First-principles data

formula; symmetry; system; functional; remark; result
TlInF3; C2/m; (110) surface, 8.4 Å film; r²SCAN; -; "⟨d_NN⟩ 2.192 Å; extent of the slab's atomic coordinates along the surface normal 7.449 Å; smallest interatomic separation 2.080 Å"
As7Ga6In; Cm; -; M06-2X; -; "calculated largest spacing between adjacent energy levels near the Fermi level 3.901 eV; calculated energy of the lowest unoccupied state relative to the highest occupied state 3.901 eV"
MoRu2Ni; P4/mmm; Fe substituting for Ru, 1 in 16; r²SCAN; -; energy of substitution 0.2 eV
Y2Ga2Se; R-3m; (11-20) surface, 4.1 Å film; LDA; -; electronic density of states near the Fermi level (within about 0.2 eV) 0.766 states/eV per atom
BaBiBrCa(10-11) slab; R-3m; d_slab = 4.5 Å; optB88-vdW; -; electron affinity 3.0 eV
InS2Sc(11-20) slab; P6_3/mmc; d_slab = 9.2 Å; r²SCAN; -; specific surface energy 0.6 J m⁻²
Pd4Zr3; R-3; Pt_Pd center (site 2 of 3), substituted fraction x = 1/16; rev-vdW-DF2; doubtful: it includes the strain energy of another functional's geometry; energy of substitution -0.6 eV
Na3AgAl2B2S8; C2; -; EV93; -; "onset of the high-absorption region (α ≥ 10/μm) 4.104 eV; reflectance R at λ = 589 nm 16.51 %; refractive index n (λ = 589 nm) 2.369; extinction coefficient at 589 nm 0.000; refractive index n (λ = 193 nm) 2.422; extinction coefficient at 193 nm 1.664"
Mo3Nb2W2(100) slab; C2/m; d_slab = 9.9 Å; HSE06; -; work function Φ 3.9 eV
tricopper silicide; -; (0001) surface slab, thickness ~8 Å, Ag replacing the outermost Cu atoms; PBEsol; -; calculated band gap 0.0 eV
BaI4(010) slab; P-1; d_slab = 15.7 Å; PBEsol; -; specific surface energy 0.2 J m⁻²
ZrPt2Si2; P4/nmm; (100) surface, 3.9 Å film; PET-OMat-S (machine-learned potential); -; specific surface energy 1.4 J m⁻²